DFT results

Within r2SCAN ΔSCF, the metal atom (of those within 4 Å) whose 1s level changes most at an O vacancy (charge +2) in InGaZnO$_4$ quenched into the amorphous state at 3 K ps⁻¹ (remark: not checked against measurements; a learned potential made the glass; without the cell's charged background, about 0.2 eV higher per unit of positive charge; some sites include a lasting rearrangement of the glass) is found to have a Zn 2p core-level shift (CLS) averaged over 12 Zn sites and referenced to the mean Zn binding energy in the defect-free film of 0.69 eV, a Zn 2p binding energy minus its mean value in the defect-free film (minimum over 12 Zn sites) of 0.22 eV, a XPS binding-energy shift of Zn 2p from the zinc average in the defect-free film (highest value among 12 sites where the probed atom is Zn) of 1.18 eV and a mean Zn 2p core-level binding-energy shift over the 8 sites bonded to 4 O (relative to the Zn mean in the defect-free film) of 0.53 eV. Within r2SCAN ΔSCF, a Zn atom (with a share of the trapped electrons; neighbours O at 1.96, 2.00 and 2.17 Å; nearest metal Zn at 2.57 Å; 1.63 Å from the defect) at an O vacancy (charge 0; the missing O was bonded to 4 Zn; nearest metals Zn at 1.6 Å, Zn at 1.8 Å, Zn at 1.9 Å, Zn at 2.6 Å and Ga at 3.5 Å) in amorphous In-Ga-Zn oxide (In:Ga:Zn = 1:3:6) (remark: not checked against measurements; a learned potential made the glass) is found to have a ΔBE(Zn 2p) relative to the Zn mean in the defect-free film of -0.03 eV. A Zn atom (neighbours O at 1.99, 1.99 and 2.02 Å; H at 1.66 Å; nearest metal Zn at 2.66 Å; 1.66 Å from the defect) at an O vacancy holding one H (charge -1; as H on metal; the missing O was bonded to 2 Ga and 1 Zn; nearest metals Ga at 1.5 Å, Ga at 1.7 Å, Zn at 2.1 Å, Zn at 3.2 Å and Zn at 3.4 Å) in a-In–Ga–Zn–O with cation ratio In:Ga:Zn = 1:1:2 was studied in r2SCAN ΔSCF (remark: not checked against measurements; a learned potential made the glass; metals trap two of the electrons, and in HSE06 such forms are almost never as stable as charge +1; without the cell's charged background, about 0.2 eV higher per unit of positive charge), where its ΔBE(Zn 2p) relative to the Zn mean in the defect-free film equals 0.13 eV. A Zn atom (neighbours O at 1.92, 1.94 and 1.95 Å; H at 1.71 Å; nearest metal Zn at 2.92 Å; 1.71 Å from the defect) at interstitial H (charge -1; as H on metal; nearest metals Zn at 1.7 Å, Zn at 1.7 Å, Zn at 1.7 Å, Zn at 3.3 Å and Zn at 3.4 Å) in In-Zn-O in the amorphous phase (In:Zn at. ratio 1:5) was studied in LAK ΔSCF on r2SCAN geometries (remark: not checked against measurements; a learned potential made the glass; usually not the lowest form at this charge; without the cell's charged background, about 0.2 eV higher per unit of positive charge), where its ΔBE(Zn 2p) relative to the Zn mean in the defect-free film equals -0.33 eV. A Zn atom (neighbours O at 1.85, 1.87 and 2.02 Å; nearest metal Zn at 2.75 Å; 2.18 Å from the defect) at an O vacancy (charge +2; the missing O was bonded to 3 Zn; nearest metals Zn at 2.1 Å, Zn at 2.2 Å, Zn at 2.8 Å, Zn at 2.8 Å and Zn at 3.2 Å) in amorphous In-Zn oxide (In:Zn = 1:2) was studied in r2SCAN ΔSCF (remark: not checked against measurements; a learned potential made the glass; without the cell's charged background, about 0.2 eV higher per unit of positive charge), where its ΔBE(Zn 2p) relative to the Zn mean in the defect-free film equals 1.27 eV. Within r2SCAN ΔSCF, a Zn atom (with a share of the trapped electrons; neighbours O at 2.00, 2.07, 2.14 and 2.25 Å; nearest metal In at 2.65 Å; 2.74 Å from the defect) at interstitial H (charge -1; as a hydroxyl; nearest metals Ga at 2.4 Å, Ga at 2.6 Å, Ga at 2.6 Å, Zn at 2.7 Å and Zn at 2.8 Å) in a-In–Ga–Zn–O with cation ratio In:Ga:Zn = 1:1:4 (remark: not checked against measurements; a learned potential made the glass; it may ionize in a larger cell; metals trap two of the electrons, and in HSE06 such forms are almost never as stable as charge +1; includes a lasting rearrangement of the glass; without the cell's charged background, about 0.2 eV higher per unit of positive charge) is found to have a ΔBE(Zn 2p) relative to the Zn mean in the defect-free film of 0.14 eV.